{"compound": "YBO3", "space_group": "R32", "method": "r²SCAN+rVV10", "rigidity modulus [GPa]": 39, "Young's modulus [GPa]": 108}
{"compound": "NaAlTe3", "space_group": "Pnma", "method": "r²SCAN+rVV10", "mean atomic volume [Å³/atom]": 32.5}
{"compound": "CuBe2AlTe4", "space_group": "I-4", "system": "temperature: 300", "method": "HSE06 hybrid DFT", "phonon thermal conductivity in the direction of highest conductivity at room temperature from HSE06 Boltzmann transport calculations [W/(m·K)]": 18.14, "average lattice thermal conductivity without isotope scattering at room temperature from the Boltzmann transport equation using HSE06 [W/(m·K)]": 18.71, "relative contribution of four-phonon processes to the scattering of heat-carrying modes at room temperature, from the Boltzmann transport equation with HSE06 [%]": 9.7, "κ-weighted median phonon MFP (HSE06, BTE, 300 K) [nm]": 237.1, "κph(300 K) along a from HSE06 Boltzmann transport calculations [W/(m·K)]": 18.14, "lattice thermal conductivity along the b axis at room temperature from the Boltzmann transport equation with HSE06 [W/(m·K)]": 18.14}
{"compound": "LuRh2In", "space_group": "Fm-3m", "system": "spin-orbit: if heavy", "method": "the Boltzmann equation for a metal (r²SCAN, scaled by Ziman's formula, with PBEsol's spin-orbit correction)", "phonon contribution to the resistivity at 77 K from Ziman's formula with the r2SCAN functional and any spin-orbit coupling (SOC) correction [micro-ohm cm]": 2.33}
{"compound": "NaAsN2", "space_group": "I-42d", "system": "(110) surface", "method": "r²SCAN+rVV10", "ionization energy [eV]": 5.63}
{"compound": "Cu3TaO4", "space_group": "I23", "method": "r²SCAN+U", "mass density [g/cm3]": 6.77, "E_hull (compound itself excluded from the hull) [meV per atom]": 104}
{"compound": "Ag2SnCl6", "space_group": "P-31m", "method": "HSE06 hybrid DFT", "calculated Eg [eV]": 1.64}
{"compound": "MgCdBiSb3", "space_group": "P1", "method": "r²SCAN+rVV10", "magnetic moment [μB per atom]": 0.00}
{"compound": "Sn3S4", "space_group": "C2/m", "method": "r²SCAN+rVV10", "lattice thermal conductivity along the a axis at room temperature from the Boltzmann transport equation with r2SCAN [W/(m·K)]": 1.21, "phonon thermal conductivity along b at room temperature from r²SCAN Boltzmann transport calculations [W/(m·K)]": 2.20, "c-axis phonon thermal conductivity κph at room temperature (Boltzmann transport equation, r²SCAN meta-GGA) [W/(m·K)]": 0.66, "cutoff MFP giving half of the total lattice thermal conductivity at room temperature by the BTE with the r2SCAN meta-GGA [nm]": 6.4, "isotropic average of the lattice thermal conductivity tensor at room temperature without isotopic disorder (phonon Boltzmann equation, r2SCAN meta-GGA) [W/(m·K)]": 1.33, "Γ_4ph/Γ_total of heat-carrying phonons at room temperature (r2SCAN, BTE) [%]": 17.4}
{"compound": "Y2Sc2Te3Se2S2", "space_group": "P-1", "system": "temperature: 300", "method": "r2SCAN meta-GGA", "c-axis phonon thermal conductivity κph at room temperature (Boltzmann transport equation, r²SCAN meta-GGA) [W/(m·K)]": 1.12}
{"compound": "BaSr3Cu2O6", "space_group": "Pmm2", "system": "temperature: 300", "method": "Boltzmann equation in r²SCAN", "remark": "without scattering by spins", "κl,avg (300 K, phonon BTE, r2SCAN) [W/(m·K)]": 5.08, "minimum over directions of the r2SCAN lattice thermal conductivity (LTC) at room temperature [W/(m·K)]": 3.93, "lattice thermal conductivity anisotropy κ_max/κ_min at room temperature (r2SCAN)": 1.6}
{"compound": "Ca4Al2Ge2O10(O2)", "space_group": "P1", "method": "r²SCAN+rVV10", "bulk modulus B0 [GPa]": 141}